ωB97X-D3(BJ) predicts that the reactant complex of the gas-phase oxidative addition Ru(Me-amd)2(CO) + CH3CH2I → Ru(Me-amd)2(C2H5)I(CO) (singlet; Me-amd: N,N'-dimethylacetamidinate) has a C-I internuclear distance for the bond broken in going from reactants to products of 2.13 Å, a Mayer bond order for the carbon–iodine bond that undergoes cleavage in the reaction of 1.01, a separation of the ruthenium and carbon atoms between which the reaction forms a bond of 3.69 Å, a Mayer bond order of the Ru–C bond formed in the reaction of 0.00, a separation of the ruthenium and iodine atoms between which the reaction forms a bond of 2.65 Å and a Mayer bond order of the Ru–I bond formed in the reaction of 0.61.
harmonic transition-state theory on RPBE//rev-vdW-DF2 predicts that the reaction Si2H6* → 2 SiH3* on Si-terminated NiSi2(111) precovered with 7.8 CO per nm² (lateral cell area: 1.15 nm²) (remark: the layer has a lower arrangement that the search missed; counts from the reactant's rearranged layer; the top may be too high, as its layer is in a higher form than the reactant's; the layer is metastable) has a decadic logarithm of the reactive sticking coefficient at 300 °C in the absence of blocking by the layer of -23.0.
HSE06 on r2SCAN+rVV10 geometries predicts that polar orthorhombic (Pca21) HfO2 with Nd on 6.25% of the cation sites and compensating vacancies on 1.56% of the O sites ((111) film at 0% biaxial strain, one quasi-random Hf30Nd2O63 cell, uniform polarization reversal through the tetragonal structure) (remark: not checked against measurements; the tetragonal structure is distorted) has a switching barrier Eb of 61.1 meV per formula unit.
RPBE//rev-vdW-DF2 gives SiH3* on Si-terminated CoSi2(111) at a preadsorbed Cp coverage of 2.7 nm⁻² (lateral cell area: 1.49 nm²) (remark: the same calculation in rev-vdW-DF2 missed its lab check on clean surfaces; the search may have missed a lower arrangement of the layer) an E_form using SiH4 gas and H2 gas as references of -0.08 eV.
r2SCAN+rVV10//rev-vdW-DF2 gives NH2NH on the Ru(0001) surface at a hexafluoroacetylacetonate precoverage of 1.3 nm⁻² (1.59 nm² cell, hfac: hexafluoroacetylacetonate) (remark: the same calculation in rev-vdW-DF2 missed its lab check on clean surfaces; the clean surface's cell may differ in width) a ΔE_ads relative to the clean surface (positive = weaker adsorption) of -0.41 eV.
B2GP-PLYP-D3(BJ)//ωB97X-D3(BJ) predicts that the gas-phase dissociative ionization e⁻ + NbF5(NHMe2) → NbF4(NHMe2) + F⁺ + 2 e⁻ (remark: not checked against measurements) has a minimum energy thermochemically required for the reaction at 0 K of 22.83 eV.
binary-encounter-Bethe (BEB) theory on G0W0 levels//ωB97X-D3(BJ) predicts that gaseous AlFI2 (name: fluorodiiodoaluminium) (remark: not checked against measurements) has a Maxwellian-averaged ionization rate coefficient at an electron temperature of 2 eV of 5.3e-16 m³/s, a Maxwellian-averaged ionization rate coefficient at an electron temperature of 3 eV of 4.2e-15 m³/s, a Maxwellian-averaged ionization rate coefficient at an electron temperature of 5 eV of 2.5e-14 m³/s and a Maxwellian-averaged ionization rate coefficient at an electron temperature of 10 eV of 1.2e-13 m³/s.
HSE06 on r2SCAN+rVV10 geometries gives Pbcn-phase HfO2 with 1.56% uncompensated O vacancies on the O sublattice (clamping: polar-phase (001) plane at 0% biaxial strain, orientation: lowest in energy for this phase, cell: Hf32O63) (remark: not checked against measurements) a shift of the highest occupied level from its position in the polar Pca2_1 film, using anion alignment of 0.08 eV and a CBM position referenced to the CBM of the polar Pca21 film, using anion alignment of 0.11 eV.
r2SCAN ΔSCF on r2SCAN+rVV10 geometries gives an N atom (bonded to N, and to N and Si of the surface) of intact adsorbed N2O on bare (0001) face of beta-Si3N4 (0.67 nm⁻² coverage) (remark: its lab check passed, but had no case like this; the surface is metastable, as it has a lower form; less sure, as electrons probably drifted into a level that the hole pulls down) a N 1s binding energy (referenced to the vacuum level of the adsorbate-free surface, calibrated to one measured line) of 407.29 eV, a ΔEB(N 1s) relative to the substrate line of 4.65 eV and a final-state component of the N 1s CLS (referenced to the substrate line) of 0.01 eV.
HSE06 predicts that a Cr-on-Ge substitution in rutile germania (P42/mnm) (charge +1, spin 1/2, about D2h symmetry, nucleus: Cr with 6 O at 1.84 to 1.88 Å, part of the defect and with the most spin) (remark: transition-metal guests' couplings missed their lab check; the orbital term is left out, and may be large) has a Fermi contact hyperfine coupling of ⁵³Cr of 29.7 MHz and an axial part (A∥ − A_iso)/2 of the ⁵³Cr hyperfine tensor of 24.9 MHz.
HSE06 on r2SCAN geometries gives a Ga atom (with a share of the trapped electrons; neighbours O at 1.91, 1.94 and 1.95 Å; nearest metal In at 2.72 Å; 3.99 Å from the defect) at an O vacancy holding one H (charge -1; as H on metal; the missing O was bonded to 2 In and 1 Ga; nearest metals Ga at 1.9 Å, In at 2.1 Å, In at 2.3 Å, In at 3.2 Å and Ga at 3.3 Å) in amorphous In-Ga-O with In:Ga = 2:1 (remark: such values missed their lab check; a learned potential made the glass; metals trap two of the electrons, and in HSE06 such forms are almost never as stable as charge +1) a ⁷¹Ga quadrupole coupling C_Q (eQV_zz/h) of -20.2 MHz and an asymmetry ηQ of the quadrupole coupling tensor of 0.81.
PBEsol predicts that lanthanum and phosphorus co-doped Hf0.5Zr0.5O2, antipolar orthorhombic phase (Pbca), at 3.12% and 3.12% of cation sites, respectively (zero stress, one Hf15Zr15LaPO64 special quasirandom structure (SQS)) (remark: not checked against measurements) has an energy referenced to the polar Pca21 structure of 7.0 meV per formula unit.